Computed values

Compound & Symmetry & Functional & net spin moment [Bohr magnetons per atom] \\
\hline
InCrO3 & R3c & HSE06 & 0.6 \\